First-principles data

[transition-state theory on optB88-vdW//r²SCAN+rVV10 (no better than guessing on published processes)] TiN(111), with a full layer of O in the places of the next N, and H on one O in three versus methylated amorphous SiO2 (a model of SiOCH), with 2.8 Si-CH3 and 1.4 OH per nm², initial uptake of bis(ethylcyclopentadienyl)ruthenium after the inhibitor acetic acid (100 Pa; a layer with a one-molecule gap in each cell wherever it stays, which leaves SiOCH with none), partial pressure of the precursor: 10 Pa (remark: r2SCAN+rVV10 missed its lab check on sticking probabilities; first steps on ideal surfaces, not a film's selectivity; one patch of a glass that a learned potential made; the limits are for a further step that takes 1 s or no time; the slab may have a lower form; this approach missed its lab check on selectivity; uptake on SiOCH may be too high; uptake on oxidised TiN is rough): lower limit of log10(uptake rate on oxidized TiN / uptake rate on SiOCH) at 150 °C = 2.2, log10(r_ox-TiN/r_SiOCH) upper bound (150 °C) = 18.1